Simulation summary

| compound | symmetry | case | method | result |
|---|---|---|---|---|
| hcp Ga | #194 | - | r2SCAN meta-GGA | density of states within about 0.2 eV of the Fermi level 0.366 states/eV per atom; mean Fermi velocity 16.75 10⁵ m/s |
| Nb$_2$V$_3$Al | #166 | -1.2% biaxial strain in the (11-20) plane | r2SCAN+SOC | density of states within about 0.2 eV of the Fermi level 0.995 states/eV per atom; energy relative to the unstrained cell 3.529 meV/atom; mean in-plane stress, positive in tension -3.227 GPa |
| Na2CuTaS4 | I-42m | - | AM05 | calculated band gap 0.98 eV |
| ZnPd$_2$Cu | #225 | -1.6% biaxial strain in the (110) plane | r2SCAN meta-GGA | lowest optical phonon at the zone centre (negative if imaginary) 156.2 cm⁻¹ |